Calculated properties

compound  case  theory  remark  result
gaseous AlCl(NiPr2)⁻  singlet, anion of: chloro(diisopropylamido)aluminium  ωB97X-D3(BJ)  -  Al-Cl distance 2.318 Å; Al-N distance 1.874 Å; Cl-Al-N angle 103 degrees
WCl6 on Ru(0001) bearing a (2×2) quarter layer of O at hcp sites  coverage 0.99 per nm², reacted: split into WCl4 (on O and Ru) and 2 × Cl (on Ru), 2 W-Cl bonds opened  r2SCAN+rVV10  -  shortest bond from adsorbate W to surface Ru 2.53 Å; shortest bond from adsorbate Cl to surface Ru 2.41 Å; shortest bond from adsorbate W to surface O 1.75 Å
N2O adsorbate on a clean TiSi2(001) substrate (C54 phase)  non-dissociative adsorption, θ = 0.64 nm⁻²  r2SCAN+rVV10  the thin slab distorts; the surface is metastable, as it has a lower form; at best metastable, as a reacted form is lower in r2SCAN+rVV10  net Bader charge on the adsorbate -2.56 e; work function change on adsorption 0.30 eV
amorphous In-Ga oxide (In:Ga = 3:1)  In atom (neighbours O at 2.08, 2.18, 2.18 and 2.19 Å; H at 1.92 Å; nearest metal In at 3.09 Å; 1.92 Å from the defect) at an O vacancy holding one H (charge +1; as H on metal; the missing O was bonded to 3 In and 1 Ga; nearest metals In at 2.1 Å, In at 2.4 Å, In at 2.5 Å, Ga at 3.2 Å and Ga at 3.4 Å)  DFT (r2SCAN)  not checked against measurements; a learned potential made the glass; includes a lasting rearrangement of the glass; without the cell's charged background, about 0.2 eV higher per unit of positive charge; with the core hole its sign may differ  initial-state In 1s binding-energy shift (relative to its element's mean in the defect-free film) 0.48 eV; initial-state In 1s binding-energy shift (relative to the same atom without the defect) -0.12 eV